LaLuO3 (lanthanum lutetium oxide) in Pnma, #62, (010) in-plane biaxial strain of +1.6% by GGA-PBEsol => theoretical bandgap energy 4.05 eV; vs expt.: unstrained LaLuO3 (perovskite, Pnma): optical gap 5.6 eV
PbMg3S4 (lead magnesium sulfide) in R3m, #160, 6 GPa by rev-vdW-DF2 => theoretical bandgap energy 1.32 eV
fluorite ZrO2 by GW (G0W0@PBE) => theoretical bandgap energy 4.78 eV; vs expt.: band gap 5.8 eV (cubic fluorite, indirect)
SnS2O6 in Pa-3, #205, at the lattice parameters of SnSe2O6 by mBJ => theoretical bandgap energy 3.15 eV
Al3GaAsSb3 in Cm, #8, (100) in-plane biaxial strain of -1% by HSE06@PBE => theoretical bandgap energy 1.14 eV
Mn2ZnTe3 (manganese zinc telluride) in P-3m1, #164 by HSEsol => theoretical bandgap energy 0.00 eV
RbC8 (rubidium carbide) in P6/mmm, #191, -2% [0001] uniaxial strain by DFT-LDA => theoretical bandgap energy 0.00 eV; vs expt.: unstrained RbC8 (Fddd): band gap 0 eV (a metal, no gap)
Sn5Ge in Cm by GGA-PBEsol => theoretical bandgap energy 0.00 eV